Calculated properties

r2SCAN+rVV10 predicts that initially unpassivated molybdenum (100) surface with chlorine adsorbed to an areal density of 15.2 atoms/nm² (A = 0.79 nm² per surface cell) (remark: a rebuilt layer, which a real surface needn't reach; from a provisional projection; r2SCAN+rVV10's magnetism here may be an artefact) has a mean ICOHP per Cl-Mo bond, added Cl with 4 Mo neighbors of -1.59 eV and a ⟨ICOBI⟩(Cl–Mo), added Cl, CN_Mo = 4 of 0.23.